[r2SCAN+rVV10] copper mercury cadmium telluride (CuHg3Cd8Te12) (space group P1, No. 1), (100) facet: E_surf = 0.40 J m-2
[r²SCAN] lutetium sulfide (Lu3S4) (space group I4/mmm, No. 139): G-modulus = 57 GPa, E = 140 GPa
[r²SCAN] intermetallic BaNiAl4 (space group Cmcm, No. 63): heat of formation = -0.26 eV atom⁻¹
[r2SCAN+rVV10] strontium indium iodide (SrInI3) (space group Cmcm, No. 63), point defect v_I^{0}: vacancy-induced change in total magnetic moment = 1 μ_B
[r2SCAN+U] lithium nickel manganese oxide (Li2Ni3MnO6) (space group C2, No. 5): average volume per atom = 8.8 Å3/atom
[r2SCAN+rVV10] tantalum heminitride (21-31) (space group P-31m, No. 162): E_surf = 3.17 J m-2
[r²SCAN] niobium technetium germanide (NbTc2Ge) (space group Fm-3m, No. 225): heat of formation = -0.32 eV atom⁻¹
[r²SCAN] intermetallic V4MoMn (110) (space group P4/mmm, No. 123): E_surf = 2.47 J m-2
[r²SCAN] Ti2PbC MAX phase: surface energy γ of the lowest-energy face in its most stable termination = 0.69 J m-2, WF of the most easily formed facet in its most stable termination = 4.74 eV
[r²SCAN] intermetallic MnCoAl5 (space group P4/mmm, No. 123), elements: Al and Co: energy cost of the most favourable interchange of one aluminum atom and one cobalt atom = 1.68 eV
[r²SCAN] thorium tantalum oxide (ThTa2O7) (space group Imma, No. 74): G-modulus = 98 GPa, E = 242 GPa
[r2SCAN+rVV10] intermetallic LiCoSn4 (space group I4/mcm, No. 140) (remark: the magnetic order is undecided): maximum magnetic moment on an individual atom = 0.69 μ_B, μ_0M_s = 0.00 T, Fermi-level spin polarization magnitude = 0.00 %, energy advantage of parallel spin alignment over the best alternative arrangement = -2 meV per magnetic atom
[HSE06] Ge3TeSe2 (space group P3m1, No. 156): theoretical VBM–CBM gap = 0.70 eV
[DD-r2SCANH with spin-orbit coupling] yttrium indium sulfide (YIn3S6) (space group P21/m, No. 11): theoretical VBM–CBM gap = 2.37 eV
[r2SCAN+U] sodium lithium nickel oxide (Na2LiNi3O6) (space group P-1, No. 2): G-modulus = 80 GPa, E = 198 GPa
[r2SCAN+rVV10] intermetallic SrBi2 (space group Cmcm, No. 63): average volume per atom = 33.3 Å3/atom